First-principles data

r2SCAN predicts that tetragonal TaWMo(110) surface in I4mm (13.5 Å film) has a mean distance to the closest neighbouring atom of 2.697 angstrom, a slab thickness d between the centres of the outermost atoms of 11.23 angstrom and a separation of the closest pair of atoms of 2.624 angstrom. r2SCAN gives tetragonal CaAg₄P₂(001) surface in P4₂/mnm (4.1 Å film) a mean distance to the closest neighbouring atom of 2.516 angstrom, a slab thickness d between the centres of the outermost atoms of 2.146 angstrom and a separation of the closest pair of atoms of 2.450 angstrom.